Calculated properties

At the DFT (PBEsol) level, ZrVAu in P4/nmm, #129 (external pressure of 2.5 GPa) shows a calculated VBM–CBM gap of 0.00 eV.
At the vdW-DF3-opt2 level, NaCdPS4 in I-4, #82 shows a calculated VBM–CBM gap of 2.60 eV.